Calculations on Ni substituting for Au in AuTlS2 (P4/mbm) (1 in 8) with BLYP (remark: doubtful: it includes the strain energy of another functional's geometry) yield a substitution energy of -0.38 eV.
With OFR2, we obtain for the (1 0 0) surface of TaAsO$_{5}$ (P4/n, no. 85) (d$_{slab}$ = 16.6 Å) an electron affinity χ of 4.81 eV.
With GGA-PBEsol, we obtain for the (1 0 0) surface of Cd$_{3}$Hg$_{2}$S$_{3}$Se$_{2}$ (C2, no. 5) (d$_{slab}$ = 18.8 Å) a surface formation energy of 0.54 J/m².
With r2SCAN+rVV10, we obtain for a neutral Li interstitial in Li2TlMnBr6 (P-1) (30-atom cell) a total spin magnetic moment of the cell of 13 Bohr magnetons and a max. atomic spin moment m$_{s}$ of 4.332 Bohr magnetons.
Calculations on a neutral Cs vacancy defect in CsHg$_{2}$InTe$_{4}$ (I222, no. 23) (32-atom supercell) with optPBE-vdW yield a total spin magnetic moment of the cell of 0.995 Bohr magnetons and a max. atomic spin moment m$_{s}$ of 0.057 Bohr magnetons.
With r2SCAN+SOC, we obtain for the (1 0 0) surface of ScZrS (P4/nmm, no. 129) (d$_{slab}$ = 3.6 Å) an electronic density of states near the Fermi level (within about 0.2 eV) of 0.843 states/eV per atom.
Calculations on La$_{6}$RhSn$_{2}$ (P$\bar{6}$2m, no. 189) with HSE yield an electronic density of states near the Fermi level (within about 0.2 eV) of 1.081 states/eV per atom.
With PET-OMAD-S (machine-learned potential), we obtain for CaSn$_{2}$S$_{3}$ (I4/mmm, no. 139) a formation enthalpy of -1.04 eV atom⁻¹.